{"formula": "WMo", "sg": "Cmmm", "xc": "PBE", "longest distance from Mo to its first shell of neighbours [Å]": 2.754}
{"formula": "WMo2N3", "sg": "Cmc21", "xc": "r²SCAN", "longest distance from Mo to its first shell of neighbours [Å]": 2.200}